Simulation summary

formula  space group  case  lab value  functional  remark  result
LaInOSe2  Aem2  (110) face, 10.6 Å film  -  HSE06  -  mean distance to the closest neighbouring atom 2.427 Å; film thickness t from the outermost nuclear positions 11.05 Å; minimum atomic pair distance r_min 2.164 Å
Sc4ZrO  P-1  neutral He in an interstitial position (He_i), 36-atom cell, from the pure elements  -  r²SCAN+SOC  doubtful: it includes the strain energy of another functional's geometry  E_f 2.0 eV
InSnSb  P63mc  (11-20) surface, 8.5 Å film  -  PBEsol  -  WF 4.1 eV
K3CrH6  Fm-3m  -  -  r2SCAN  doubtful  maximum atom-resolved spin moment 2.321 μB
chalcopyrite AgGaTe2  -  Ge on the Te site (GeTe), 1 in 16  undoped AgGaTe2 (chalcopyrite, I-42d): band gap 1.32 eV (300 K)  DD-PBE0  doubtful: the k-points may have missed a band edge, or a crossing of bands  calculated largest gap near EF 0.613 eV; calculated E_gap (HOMO-LUMO) 0.613 eV
LaAuAsH  P3m1  (11-20) face, 10.8 Å film  -  HSE06  -  CBM depth below vacuum 3.9 eV
Ta3W  P4/mmm  neutral Ta vacancy (VTa) (next to 4 Ta and 4 W), 32-atom cell, W-rich  -  HSE06  doubtful: it includes the strain energy of another functional's geometry  E_f 3.9 eV
InAlO3  R3  Sn on the Al site (SnAl) (site 2 of 2), 1 in 8  -  HSE06  doubtful: it includes the strain energy of another functional's geometry  substitutional energy 5.7 eV
Sc6FeSe2  P-62m  -  -  PBEsol  -  elastic stiffness coefficient c33 132.3 GPa; elastic stiffness coefficient c44 65.67 GPa; Poisson's ratio (Voigt–Reuss–Hill average) 0.299; longitudinal sound speed in the polycrystalline material 5.356 km s⁻¹; transverse sound velocity vt of the polycrystalline aggregate 2.868 km s⁻¹; Debye temperature from elastic constants 358.6 K
ordered Mg0.4Cd0.2Zn0.4Se  R3m  (11-20) face, 4.1 Å film  -  HSE06  -  E_surf 0.3 J/m²
Ni2AuCu8  C2/m  (001) face, 16.5 Å film  -  vdW-DF3-opt1  -  WF 4.7 eV
CrPd5P  P4/mmm  neutral P vacancy (VP), 28-atom cell  -  r²SCAN+rVV10  -  density of states N(E) averaged over approximately EF ± 0.4 eV 0.745 states/eV per atom; spin polarization ratio near the Fermi energy 45.62 %; net spin magnetic moment per cell 13.1 μB; maximum atom-resolved spin moment 3.446 μB